Computed values

I-42d CdSnAs2(101) with an I-42d AgAlTe2(101) overlayer, lattice match 2 by r2SCAN+rVV10 -> work of separation W_sep 0.66 J m-2, minimum atom–atom separation across the interface 2.41 Å, potential energy step across the interfacial dipole layer -0.13 eV
Fm-3m ScN(100) covered by R3m MoS2(0001) by r2SCAN+rVV10 with HSE06 band edges -> VBO (film − the substrate) -0.76 eV, CBO (film − the substrate) -0.28 eV
largely disordered La3Mo/a-Al2O3 by DFT (r2SCAN) (remark: a learned potential made the glass) -> metal work function after separation from the dielectric 2.674 eV, unrelaxed work of adhesion 4.156 J m-2
C2/m Ga2O3(100) with a Pm-3m Ti3AlC(100) overlayer by r2SCAN+rVV10 -> closest atomic contact across the interface 2.11 Å, dipole potential step across the interface 0.41 eV